Calculated properties

Si0.5Ge0.5(100), with OH on each dimer's Si and H on its Ge, on alternate sides of the row, reaction Ge-H* + SiMe3(NMe2) → Ge-SiMe3* + HNMe2 (SiMe3(NMe2) = (dimethylamino)trimethylsilane), 1.22 nm² cell by ωB97M-V//r2SCAN+rVV10 (remark: r2SCAN+rVV10 missed its lab check on barriers; one random arrangement of the alloy) => activation barrier (from the adsorbed state) 1.20 eV, transition-state energy (relative to the separated reactants) 0.37 eV
hexagonal MoSi<sub>2</sub>, interstitial Zn atom, chemical potentials referenced to the elemental phases by rev-vdW-DF2 with HSE06 band edges (remark: an unsure finite-size correction; a lower state may be missing; not checked against measurements) => formation energy with Fermi level in mid gap 6.30 eV, most stable charge with Fermi level in mid gap 2 e
zirconium copper germanide Zr<sub>3</sub>Cu<sub>4</sub>Ge<sub>2</sub> (P-62m, no. 189), at the r2SCAN equilibrium geometry by HSE06 => mean Fermi velocity 3.49 ×10⁵ m/s
a-Si<sub>3</sub>N<sub>4</sub> with an areal density of 4.3 per nm² for NH<sub>2</sub> and 4.3 per nm² for NH, Mo(CO)6 adsorbed on a full inhibitor layer of CF3COOH (bound by CF3COOH + NH2* → C2O2F3* + NH3; 3.4 per nm²), 1.16 nm² supercell by ωB97M-V//r2SCAN+rVV10 (remark: not checked against measurements; one patch of a glass that a learned potential made; the slab has a lower form) => molecular adsorption energy (negative if bound) -0.70 eV
polar orthorhombic (Pca21) ZrO2 with Ca on 3.12% of the cation sites and Mo on 3.12% of the cation sites, stress-free, one quasi-random Zr30CaMoO64 cell by HSE06 (remark: not checked against measurements) => Hill bulk modulus 166 GPa, Hill shear modulus 93 GPa
free-standing wz-ZnO(11-20) (bulk space group P6_3mc, thickness of 10 cation layers), adsorbate density 3 H<sub>2</sub>O/29 Å² on each face by r2SCAN+rVV10 (remark: not checked against measurements) => change from the bulk in the spacing between cation layers 1 and 2 (counted from the surface, mean of both faces) 1.9 %, change from the bulk in the spacing between cation layers 2 and 3 (counted from the surface, mean of both faces) -0.5 %, change from the bulk in the spacing between cation layers 3 and 4 (counted from the surface, mean of both faces) 0.3 %, change from the bulk in the spacing between cation layers 4 and 5 (counted from the surface, mean of both faces) -0.1 %, change from the bulk in the spacing between cation layers 5 and 6 (counted from the surface, mean of both faces) 0.1 %
gaseous TaOCl2, name: dichlorooxotantalum by ωB97X-D3(BJ) => Hirshfeld charge on the Ta atom 0.68 e, Hirshfeld charge on the O atom -0.37 e, Hirshfeld charge on each Cl atom -0.15 e, Hirshfeld spin population on the Ta atom 0.98, Hirshfeld spin population on the O atom -0.01, Hirshfeld spin population on each Cl atom 0.01
OH-terminated amorphous SiO<sub>2</sub> (4.1 OH nm⁻²), methanesulfonic acid adsorbed, 1.45 nm² supercell, gas pressure 10 Pa by transition-state theory on rev-vdW-DF2//r2SCAN+rVV10 (remark: not checked against measurements; one patch of a glass that a learned potential made; the slab has a lower form) => log10 of the equilibrium fractional coverage by the intact molecule, ignoring reactions (250 °C) -3.5